{"formula": "4H-SiC", "case": "substitutional O on the C site adjacent to substitutional P on the C site, most stable configuration of each charge state", "xc": "DFT-HSE06", "remark": "not checked against measurements", "formation energy relative to the unstrained crystal at -1.5% hydrostatic volume strain, charge +1, Fermi energy at the valence band edge [meV]": 285, "formation energy relative to the unstrained crystal at +1.5% hydrostatic volume strain, charge +1, Fermi energy at the valence band edge [meV]": -280, "ΔE_form (-2% biaxial strain, (001) plane, q = +1, EF at VBM) [meV]": 652, "ΔE_form (+2% biaxial strain, (001) plane, q = +1, EF at VBM) [meV]": -529, "change in defect formation energy at -1% strain under uniaxial stress along [100] for charge state +1, most favorable orientation, Fermi level at the VBM [meV]": 35, "change in defect formation energy at +1% strain under uniaxial stress along [100] for charge state +1, most favorable orientation, Fermi level at the VBM [meV]": -175}